| compound | space group | functional | result |
|---|---|---|---|
| BiInTl | P-6m2, #187 | r²SCAN+rVV10 | 6s orbital population per Tl atom (occupied states) 1.7; occupied Tl 6s band centre relative to E_F -5.65 eV; 6p orbital population per Tl atom (occupied states) 1.4; 5s orbital population per In atom (occupied states) 1.3; occupied In 5s band centre relative to E_F -4.72 eV; 5p orbital population per In atom (occupied states) 1.7 |
| C14H14BrNO4 | P2_1, #4 | HSE | calculated direct gap E_g^dir 3.47 eV; calculated band gap with SOC 3.45 eV |